{"formula": "Cd3ZnS3Te", "sg": "Cm, #8", "xc": "Stillinger-Weber (force field)", "Voigt–Reuss–Hill shear modulus [GPa]": 34.45, "E_VRH [GPa]": 87.50, "polycrystalline Poisson's ratio ν (Hill average)": 0.270, "isotropic aggregate VP [km s⁻¹]": 4.639, "transverse sound velocity vt of the polycrystalline aggregate [km s⁻¹]": 2.604, "θD from elastic constants [K]": 292.8}
{"formula": "D022 VAl3", "sg": "I4/mmm", "case": "Sc substituting for Al (site 1 of 2), 1 in 27", "xc": "LAK", "remark": "doubtful: the average over energy may be far from the value at the Fermi level itself, and can even change the other way", "density of electronic states g(E) within roughly 0.4 eV on either side of the Fermi level [states/eV per atom]": 0.287}
{"formula": "TiMo3", "sg": "Cmmm, #65", "case": "(010) face, 6.7-Å-thick slab", "xc": "HSE06", "computed bandgap [eV]": 0.00}
{"formula": "Ba2CdPoO6", "sg": "Fm-3m, #225", "case": "I dopant on a Po site (I_Po), 1 out of 4", "xc": "PBEsol", "remark": "doubtful", "energy of substitution [eV]": -0.19}
{"formula": "NaBa3SrTa3O12", "sg": "R-3m", "xc": "r2SCAN", "effective mass of electrons [m_0]": 0.85}
{"formula": "Zr2Rh2InGa", "sg": "Amm2", "xc": "r2SCAN", "lattice parameter a [Å]": 3.040, "unit-cell edge length b [Å]": 4.511, "unit cell dimension c [Å]": 7.782, "ρ_calc [g/cm^3]": 8.914, "nearest-neighbor distance averaged over all atoms [Å]": 2.711, "average distance d_avg from Ga to the 3 nearest atoms [Å]": 2.599}
{"formula": "SrHfPt", "sg": "P4/nmm, #129", "case": "(100) face, 11.7-Å-thick slab", "xc": "r2SCAN", "nearest-neighbor distance averaged over all atoms [Å]": 2.847, "slab thickness between the outermost nuclei [Å]": 9.676, "shortest interatomic distance d_min [Å]": 2.531}
{"formula": "AgHg2GaTe4", "sg": "I-42m, #121", "xc": "PBEsol", "computed energy separation between the highest filled and lowest empty states [eV]": 0.015}
{"formula": "MnFe6Ge6", "sg": "P6/mmm", "case": "(10-11) surface, 11.3 Å film", "xc": "r2SCAN", "remark": "doubtful", "specific surface energy [J/m^2]": 1.30}
{"formula": "HfTiSi", "sg": "Pnma, #62", "xc": "MACE-MPA-0 (machine-learned potential)", "remark": "without LO-TO splitting", "maximum zone-center phonon frequency (no LO-TO splitting) [cm⁻¹]": 343}
{"formula": "AgHg2AlS4", "sg": "I-42m", "case": "(100) surface, 5.8 Å film", "xc": "r2SCAN", "ionization potential [eV]": 6.57}
{"formula": "ZrSnTe10", "sg": "Amm2", "xc": "BEEF-vdW", "density of electronic states g(E) within roughly 0.4 eV on either side of the Fermi level [states/eV per atom]": 0.405}
{"formula": "Mn2Ni4Zn3", "sg": "C2/m, #12", "xc": "HISS", "net spin moment [μB/atom]": 1.09}
{"formula": "HfGeO4", "sg": "P-421m", "xc": "LDA", "remark": "doubtful: it includes the strain energy of another functional's geometry", "heat of formation [eV per atom]": -2.84}
{"formula": "Mn5Co3", "sg": "Cmmm", "case": "neutral Mn-on-Co antisite (next to 2 Co and 10 Mn), 32-atom cell", "xc": "PBEsol", "remark": "doubtful", "density of electronic states g(E) within roughly 0.4 eV on either side of the Fermi level [states/eV per atom]": 1.242, "spin polarisation near the Fermi level [%]": 20.50, "total spin magnetic moment of the cell [μB]": 6.433, "largest local spin magnetic moment μ_spin [μB]": 1.575}
{"formula": "CsAuI4O12", "sg": "C2, #5", "case": "N dopant on an O site (N_O) (site 3 of 6), dopant: N, 4.17%", "xc": "PBEsol", "total spin magnetic moment of the cell [μB]": 1, "largest local spin magnetic moment μ_spin [μB]": 0.618}